DFT results

| formula | space group | case | lab value | theory | remark | result |
|---|---|---|---|---|---|---|
| AlAgSeS | Cc | vacancy on the S sublattice | - | r2SCAN with HSE06 band edges | - | number of unpaired electrons per defect of charge +2 0.00; number of unpaired electrons per defect of charge 0 0.00; number of unpaired electrons per defect of charge -1 1 |
| antimonselite (Sb2Se3) | - | self-localized electron | - | r2SCAN+rVV10 | The perfect crystal gains by a distortion that a defect or a carrier set off in another calculation, so it is probably unstable at 0 K, and these numbers are for the undistorted form; no self-trapped carrier was found | trapping energy E_trap 0.00 eV |
| GaV8C4 (114) | C2/m | outermost layer GaV8C4, subsurface GaV8C4 | - | DFT-r2SCAN | - | WF 3.8 eV |
| AlPdNi4P (101) | P4/mmm | outermost layer Pd, subsurface Ni and, on the other side, outermost layer Ni, subsurface Ni and AlP | - | DFT-r2SCAN | - | average surface energy 2.09 J/m2; mean direction-averaged surface stress (tensile positive) 1.7 N/m |
| double perovskite NbDySr2O6 | - | N-on-O substitution, site 4e at 0.35 0.23 0.05 | - | DFT-HSE06 | 4f levels left out | ε(3+/2+) − Ev 1.44 eV; Ec − ε(3+/2+) 3.43 eV |
| Zn7MgSe8 | F-43m | vacancy on the Zn sublattice, site 4b at 0.5 0.5 0.5 | - | r2SCAN with HSE06 band edges | - | number of unpaired electrons per defect of charge +2 0.00; number of unpaired electrons per defect of charge -1 1; number of unpaired electrons per defect of charge -2 0.00 |
| NbMgF6 (11-1) | C2/m | outermost layer a half-occupied layer of F, subsurface F, from the bulk band edges | - | DFT-HSE06 | - | conduction band minimum below the vacuum level 4.1 eV |
| WO3 | P2_1/c | Sn-on-W substitution | - | r2SCAN with HSE06 band edges | - | ε(2+/+) − Ev 1.02 eV; Ec − ε(2+/+) 2.06 eV; ε(-/2-) − Ev 1.15 eV; Ec − ε(-/2-) 1.94 eV |
| Ge4SeS3 (001) | P-1 | outermost layer 2 Ge, subsurface SeS, from the bulk band edges | - | r2SCAN+rVV10 | - | conduction band minimum below the vacuum level 3.7 eV |
| ScAgBaSe3 | P2_1/m | K-on-Ba substitution | - | r2SCAN+rVV10 with HSE06 band edges | - | ε(0/-) − Ev 0.03 eV; Ec − ε(0/-) 1.39 eV |
| Ga2Ba4O7 | P2_1/c | vacancy on the Ga sublattice, site 4e at 0.07 0.07 0.2 | - | DFT-HSE06 | further charges may be stable | ε(-/3-) − Ev 2.42 eV; Ec − ε(-/3-) 2.62 eV |
| CuGeO3 | R-3 | - | CuGeO3 (Pmma): density 5.11 g/cm³ | DFT-r2SCAN | - | E_above_hull 53 meV/atom; cohesive energy Ec 4.61 eV atom⁻¹; calculated density 3.59 g/cc |
| MgO | Fm-3m | complex formed by a vacancy on the Mg sublattice and a B-on-Mg substitution | - | DFT-HSE06 | - | E_bind for B_Mg⁺ + V_Mg⁺ -> (B_Mg-V_Mg)²⁺ (energy cost of separating the pair) 0.73 eV; E_bind for B_Mg⁺ + V_Mg⁰ -> (B_Mg-V_Mg)⁺ (energy cost of separating the pair) 1.04 eV; E_bind for B_Mg⁺ + V_Mg⁻ -> (B_Mg-V_Mg)⁰ (energy cost of separating the pair) 1.46 eV; E_bind for B_Mg⁺ + V_Mg²⁻ -> (B_Mg-V_Mg)⁻ (energy cost of separating the pair) 1.87 eV |
| Y(BH4)3 | Fm-3c | Si on B's site | - | r2SCAN with HSE06 band edges | - | emission FWHM at room temperature for hole capture in charge state 0 1.05 eV |
| Bi3AsSe3 (10-1) | P2_1/m | outermost layer Se, subsurface Se and Bi, from the bulk band edges | - | DFT-HSE06 | - | conduction band minimum below the vacuum level 4.8 eV |
| monoclinic HfO2 | - | complex formed by a W-on-Hf substitution and a S-on-O substitution | - | PBE0 | a level of S_O–W_Hf may be missing | ε(4+/2+) − Ev 1.87 eV; ε(2+/+) − Ev 3.14 eV; ε(+/0) − Ev 3.62 eV; ε(0/-) − Ev 4.88 eV |